With r2SCAN meta-GGA, we obtain for ScSi6Zr2 (Cmcm) a crystallographic density D_x of 4.35 g cm⁻³, an energy relative to competing phases of 11 meV/atom, a cohesive energy per atom of 5.44 eV per atom and a N(E_F) of 0.24 per eV per atom.
With r2SCAN meta-GGA, we obtain for Ba5PdCdPb (Fmmm) a crystallographic density D_x of 5.61 g cm⁻³ and a cohesive energy per atom of 2.76 eV per atom.
With r2SCAN meta-GGA, we obtain for AuBiYb (P63mc) a magnetic moment per atom of 0.00 μB per atom.
Calculations on AuMn2Na3O6 (P-1) with r2SCAN+U+rVV10 yield a crystallographic density D_x of 5.71 g cm⁻³.
Calculations on BiO2Tl (Pmma) with r2SCAN+rVV10 yield an enthalpy of formation of -1.08 eV per atom.
With HSE06 hybrid DFT, we obtain for AsCsCu2O4 (I4/mcm) a calculated direct gap E_g^dir of 3.14 eV.
Calculations on Lu2O4Sr (Cmcm) with PBEsol, Reuss's bound at 300 K yield a PBEsol Reuss bulk modulus K_R at 300 K of 130.6 GPa.
With r2SCAN meta-GGA, we obtain for FeNiSi (P-62m) a crystallographic density D_x of 6.84 g cm⁻³, a cohesive energy per atom of 5.01 eV per atom and a N(E_F) of 0.306 per eV per atom.
Calculations on FeO3V (R-3) with r2SCANh yield a volume per atom of 10.0 Å^3/atom.
Calculations on Br2ClCrCs (C2221) with r2SCAN+rVV10 yield a largest altermagnetic band splitting of 0.03 eV, a mean altermagnetic band splitting of 0.005 eV and an energy of the lowest non-altermagnetic order relative to the lowest altermagnetic order of 2.7 meV per magnetic atom.
Calculations on AlCaF7Mg (Imma) with r2SCAN meta-GGA yield a crystallographic density D_x of 3.04 g cm⁻³ and a cohesive energy per atom of 5.26 eV per atom.
Calculations on Cd3Pd3RhTb (R-3m) with r2SCAN meta-GGA yield a crystallographic density D_x of 10.83 g cm⁻³, an energy relative to competing phases of 18 meV/atom and a N(E_F) of 0.38 per eV per atom.
Calculations on BiBr3O3Y2 (P21/m) with HSE06 hybrid DFT yield a calculated electronic band gap of 4.81 eV.
Calculations on BrCsIK (P3m1) with DFT (PBE) yield a magnetic moment per atom of 0.00 μB per atom.
Calculations on Fe2Ge (Pbcm) with r2SCAN meta-GGA yield a crystallographic density D_x of 8.05 g cm⁻³, an energy relative to competing phases of 110 meV/atom, a cohesive energy per atom of 4.36 eV per atom and a N(E_F) of 0.64 per eV per atom.
Calculations on Co3InRh4 (Im-3m) with r2SCAN meta-GGA yield a volume per atom of 14.0 Å^3/atom.
With r2SCAN meta-GGA, we obtain for Al2MgPd (Fm-3m) a crystallographic density D_x of 4.91 g cm⁻³, an energy relative to competing phases of 228 meV/atom, a cohesive energy per atom of 3.56 eV per atom and a N(E_F) of 0.43 per eV per atom.
With vdW-DF-cx, we obtain for CsLiPtSe3 (C2/m) an enthalpy of formation of -0.76 eV per atom.
Calculations on InLiSe4Zn2 (Pmn21) with r2SCAN meta-GGA yield a crystallographic density D_x of 4.84 g cm⁻³, an energy relative to competing phases of 8 meV/atom and a cohesive energy per atom of 3.07 eV per atom.
Calculations on Ba2MoO6Sm (C2/m) with r2SCAN+U (remark: 4f moments left out) yield a magnetic moment per atom of 0.00 μB per atom.
With r2SCAN meta-GGA, we obtain for Cs2Hg3Sn2 (I213) a magnetic moment per atom of 0.00 μB per atom.
With r2SCAN meta-GGA, we obtain for F4Fe (I4/mmm) a volume per atom of 12.2 Å^3/atom.
Calculations on Lu2Rh17 (R-3m) with r2SCAN meta-GGA yield a magnetic moment per atom of 0.22 μB per atom.
With rev-vdW-DF2, we obtain for LiOTl (P3m1) a magnetic moment per atom of 0.00 μB per atom.